With r²SCAN, we obtain for the R3m phase of InGaZnO4 with tungsten impurities occupying 4% of the gallium lattice sites (4.9×10²⁰ per cm³) (separate Ga and Zn layers, neutral dopants (periodic supercell), pristine r2SCAN lattice, site symmetry 3m, spin-orbit coupling excluded) (remark: not checked against measurements; another form is close in energy, and other methods may prefer it) a W character of the CBM of 0.5 % and a minority-minus-majority spin splitting of the conduction band minimum (CBM) of 0.013 eV.